First-principles data

[r2SCAN+rVV10] crystalline SiO2 in the α-cristobalite form, (101) face, with 4.9 F atoms/nm², etch step (*O)SiF3 + H(g) → *O• + SiHF3(g) (H• breaking the last Si-O back bond, from the Si side; once the site has reacted with 2 HF), lateral cell area of 1.63 nm² (remark: this method missed its lab check on barriers; semilocal DFT tends to lower or remove radicals' barriers): activation barrier (from the adsorbed state) = 2.02 eV, transition-state energy (relative to the separated reactants) = 1.99 eV, reverse barrier (from the adsorbed products) = 0.42 eV, overall barrier (largest rise from any state to a later one, desorption included) = 2.04 eV